DFT results

Task: estimate the r²SCAN+U result for MnInVF6 (manganese indium vanadium fluoride) (C2, No. 5).
Answer: avg. on-site spring constant k of Mn 163 N/m, avg. on-site spring constant k of In 24 N/m, avg. on-site spring constant k of V 393 N/m and avg. on-site spring constant k of F 102 N/m